Calculated properties

formula & symmetry & system & experimental value & method & remark & result \\
\hline
LiH3SO & C2/m & - & - & HSE06+D3 & - & average electron effective mass 0.52 m_0 \\
BiCu6SbTe8 & Amm2 & - & - & AM05 & - & mean density of states in a window of roughly ±0.4 eV centred on E_F 0.467 states/eV per atom \\
MoSrF6 & I4/m & (1 1 0) surface, 13.0 Å thick film & - & AM05 & - & spin polarisation of the electronic states near the Fermi level 100 %; largest single-site spin moment (m_max) 1.699 μ_B \\
GaAl4B7P12 & P3m1 & middle dopant pair & - & B3PW91 & - & calculated largest eigenvalue gap in the neighborhood of the Fermi level 1.407 eV; calculated highest occupied to lowest unoccupied eigenvalue gap 1.407 eV \\
Y4CTe2 & P-1 & B substituting for C, 1 in 5 & - & LDA & - & mean density of states in a window of roughly ±0.4 eV centred on E_F 0.716 states/eV per atom \\
Al2Ti6C & - & slab model of the (111) surface, thickness t ≈ 14 Å (ordered-cell indices), Cd substitution at the outermost Al sites & - & r2SCAN & - & magnetization M 0.34 Bohr magnetons per atom \\
V2RbCsN4 & F-43m & - & - & HSE06 & - & ΔE_f -0.84 eV atom⁻¹ \\
NbMoAs3 & C2/m & neutral V_As defect (next to 3 Mo and 1 Nb), supercell of 30 atoms & - & r2SCAN & - & mean density of states in a window of roughly ±0.4 eV centred on E_F 0.476 states/eV per atom \\
Au2Ga2Sb & P63/mmc & (0001) surface, 12.8 Å film & - & HSE06 & - & mean density of states in a window of roughly ±0.2 eV centred on E_F 0.273 states/eV per atom \\
alpha-calcium fluoride & - & (3 1 1) surface, 11.4 Å thick film & CaF2 (fluorite, Fm-3m): surface energy 0.45 J/m² (controlled cleavage) & SevenNet-0+D3(BJ) (machine-learned potential) & - & specific surface energy 1.17 J m⁻² \\
Al4Ga3P6As & R3m & neutral Ga_Al defect (site 3 of 4), 56-atom supercell, referenced to the pure elements & - & PBEsol & - & defect formation enthalpy ΔH_f 0.35 eV \\
Li2CdSiO4 & Pmn21 & Bi substituting for Si, 1 in 4 & - & mBJ & - & net spin magnetisation per cell 1 μ_B; largest single-site spin moment (m_max) 0.295 μ_B \\
Au4SrBa & - & slab model of the (100) surface, approximately 7 Å in thickness, {11-20}-oriented with respect to the parent hexagonal axes & - & r2SCAN & - & mean density of states in a window of roughly ±0.2 eV centred on E_F 0.269 states/eV per atom \\
Nb4PbLi11O16 & P2 & - & - & SCAN & - & largest single-site spin moment (m_max) 0.763 μ_B \\
inverse Heusler Mn2CoGa & F-43m & (110) surface, 6.0 Å film & - & N12 & doubtful & mean density of states in a window of roughly ±0.2 eV centred on E_F 1.134 states/eV per atom; spin polarisation of the electronic states near the Fermi level 3.97 %; largest single-site spin moment (m_max) 3.024 μ_B \\
TlTm & - & slab model of the (110) surface, approximately 11 Å thick, with Zn on the outermost Tl sites & - & PBEsol & - & mean NN distance 3.098 Å; thickness between the outermost atoms 7.724 Å; minimum distance d_min from a substitution site to any atom in the rest of the slab 3.014 Å \\
Pd2B & Pnnm & (1 1 0) surface, 3.5 Å thick film & - & vdW-DF & - & mean density of states in a window of roughly ±0.2 eV centred on E_F 0.468 states/eV per atom \\
NiCu2AsS4 & I-42m & (1 0 0) surface, 7.8 Å thick film & - & PBEsol & - & specific surface energy 0.59 J m⁻² \\
HfTaMn2 & P4/mmm & (110) surface, 8.7 Å film & - & BEEF-vdW & - & magnetization M 0.46 Bohr magnetons per atom \\
Mg2SbAsTe4Br2 & Cm & - & - & HSE06 & - & calculated density 4.807 g/cm3; mean NN distance 2.737 Å; lattice parameter along the a axis 14.34 Å; lattice parameter b 4.057 Å; c-axis lattice parameter 10.88 Å; conventional-cell β 91.82 degrees \\
AuIrLa3 & Cmcm & (1 1 0) surface, 11.9 Å thick film & - & SevenNet-0 (machine-learned potential) & - & specific surface energy 0.61 J m⁻² \\
Bi2Mg2KRb & P4mm & Cs_K defect, substituted fraction x = 1/4 & - & r2SCAN & - & lattice parameter along the a axis 4.955 Å; c-axis lattice parameter 8.713 Å; avg. dopant–NN distance (9 neighbors) 3.917 Å; atomic volume change ΔΩ/Ω_0 2.043 % \\
Zr3Hf2N5 & I4/mmm & - & - & r2SCAN & - & lattice parameter along the a axis 3.226 Å; c-axis lattice parameter 22.81 Å; calculated density 9.803 g/cm3; mean NN distance 2.261 Å; shortest nearest-neighbor distance 2.242 Å \\
cesium hexafluorotitanate & Fm-3m & (1 1 0) surface, 6.4 Å thick film & - & optB88-vdW & doubtful: it includes the strain energy of another functional's geometry & specific surface energy 0.26 J m⁻² \\